NiSn (Pm-3m) was studied in GGA-PBEsol, where its crystallographic density D_x equals 9.380 g/cc, its average nearest-neighbor distance equals 2.732 angstrom, its unit-cell edge length a equals 3.155 angstrom and its ⟨d⟩ from the Ni site to its 8 NNs equals 2.732 angstrom.
Within rev-vdW-DF2, As2CoAlO6 (No. 25) is found to have a crystallographic density D_x of 4.768 g/cc, an average nearest-neighbor distance of 1.865 angstrom, a unit-cell edge length a of 3.509 angstrom, a b of 7.002 angstrom, a c of 4.701 angstrom and a ⟨d⟩ from the As site to its 4 NNs of 2.076 angstrom.
ordered AuCl0.5Br0.5 (No. 156) was studied in GGA-PBEsol, where its crystallographic density D_x equals 8.500 g/cc, its unit-cell edge length a equals 3.784 angstrom, its c equals 8.025 angstrom and its ⟨d⟩ from the Au site to its 4 NNs equals 2.635 angstrom.
Within r²SCAN, HfO2 (P42/nmc) is found to have a crystallographic density D_x of 10.50 g/cc, a unit-cell edge length a of 3.577 angstrom, a c of 5.203 angstrom and a ⟨d⟩ from the Hf site to its 4 NNs of 2.059 angstrom. When HfO2 (phase not stated) is measured, the density is 10.2 g/cm³.
Within GGA-PBE, Ta2N2PI (No. 7) is found to have a crystallographic density D_x of 7.293 g/cc, an average nearest-neighbor distance of 2.247 angstrom, a unit-cell edge length a of 9.052 angstrom, a b of 5.234 angstrom, a c of 5.267 angstrom and a β (conventional cell) of 91.82 °.
Sc2PbHfO6 (No. 31) was studied in GGA-PBE, where its crystallographic density D_x equals 7.444 g/cc, its average nearest-neighbor distance equals 2.128 angstrom, its unit-cell edge length a equals 7.965 angstrom, its b equals 5.819 angstrom, its c equals 5.502 angstrom and its ⟨d⟩ from the Hf site to its 6 NNs equals 2.134 angstrom.
BiTiO3 (No. 160) was studied in GGA-PBE, where its crystallographic density D_x equals 7.840 g/cc, its average nearest-neighbor distance equals 2.045 angstrom, its unit-cell edge length a equals 5.658 angstrom, its c equals 6.988 angstrom and its ⟨d⟩ from the Ti site to its 6 NNs equals 2.012 angstrom.
Within GGA-PBEsol, HfW4C5 (No. 166) is found to have a crystallographic density D_x of 15.29 g/cc, an average nearest-neighbor distance of 2.176 angstrom, a unit-cell edge length a of 3.107 angstrom, a c of 37.98 angstrom and a ⟨d⟩ from the W site to its 6 NNs of 2.179 angstrom.
BiTaSe4 (I41/a) was studied in GGA-PBE, where its crystallographic density D_x equals 6.893 g/cc, its average nearest-neighbor distance equals 2.526 angstrom, its unit-cell edge length a equals 6.618 angstrom, its c equals 15.53 angstrom and its shortest Bi–X distance (X any atom) equals 3.021 angstrom.
Ga2NP (No. 156) was studied in GGA-PBE, where its crystallographic density D_x equals 4.744 g/cc, its average nearest-neighbor distance equals 2.090 angstrom, its unit-cell edge length a equals 3.555 angstrom, its c equals 5.899 angstrom and its mean first-shell distance ⟨R⟩ for the Ga site equals 2.148 angstrom.
Within r²SCAN, zirconium silicate (No. 65) is found to have a crystallographic density D_x of 4.922 g/cc, an average nearest-neighbor distance of 1.849 angstrom, a unit-cell edge length a of 6.356 angstrom, a b of 6.557 angstrom, a c of 2.968 angstrom and a ⟨d⟩ from the Zr site to its 6 NNs of 2.076 angstrom. When ZrSiO4 (zircon, I41/amd) is measured, the density is 4.669 g/cm³ (at STP).
InGaAlN3 (No. 156) was studied in GGA-PBEsol, where its crystallographic density D_x equals 5.669 g/cc, its average nearest-neighbor distance equals 1.941 angstrom, its unit-cell edge length a equals 3.261 angstrom, its c equals 8.066 angstrom and its ⟨d⟩ from the N site to its 4 NNs equals 2.007 angstrom.